{"formula": "amorphous In-Ga mixed oxide with a molar In-to-Ga ratio of 1:5", "case": "Ga atom (bonded to 5 O at 1.84 to 2.18 Å), defect-free, melt-quenched sample 8", "xc": "HSE06 on r2SCAN geometries", "remark": "such values missed their lab check; a learned potential made the glass; the sign means little, as η is near 1", "C_Q(⁷¹Ga) [MHz]": -17.5}
{"formula": "cubic diamond (C)", "case": "beryllium–oxygen defect pair (BeC–OC), most stable geometry for each charge state", "xc": "DD-r2SCAN", "minimum principal component of the elastic dipole tensor, charge state -1, Fermi level at the valence band maximum (positive for expansion) [eV]": 6.2, "P_2 (principal elastic dipole components ordered P_1 ≤ P_2 ≤ P_3, positive = expansive), q = -1, E_F = E_VBM [eV]": 9.5, "largest principal value of the elastic dipole tensor in charge state -1 with the Fermi level at the VBM (positive for lattice expansion) [eV]": 33.4}
{"formula": "gas-phase ligand exchange Ir(hfac)(CO)2 + SiH2Cl2 → IrCl(CO)2 + SiH2ClOC(CF3)(CHC(CF3)(O))", "case": "hfac: hexafluoroacetylacetonate", "xc": "ωB97X-D3(BJ)", "r(Ir–O) of the reacting bond in the first reactant [angstrom]": 2.05, "Mayer bond order of the first reactant's reacting iridium–oxygen bond": 0.88, "Ir Hirshfeld charge (first reactant) [e]": 0.10, "length of the reacting Si–Cl bond in the second reactant [angstrom]": 2.04, "Mayer bond order in reactant 2 of the Si–Cl bond involved in the reaction": 1.18, "Hirshfeld partial charge on the Si atom of the second reactant [e]": 0.35}
{"formula": "dangling bond on a Si atom bonded to three N, with O added, near the interface of Si3N4 on the polar orientations of GaN", "case": "interface 2, GaN (000-1) (N face)/amorphous Si3N4, d = 1.0 Å into the Si3N4", "xc": "HISS", "remark": "one site in one model; the site was built around H, so may be tight; a lower structure may be missing; the passivant also bonds to other atoms; not checked against measurements", "energy required to remove the O atom to a free neutral atom at fixed defect charge 0 [eV]": 5.30, "energy required to remove the O atom to a free neutral atom at fixed defect charge -1 [eV]": 8.02, "O binding energy E_b (free-atom reference, positive if bound, E_F at the GaN CBM) [eV]": 8.02}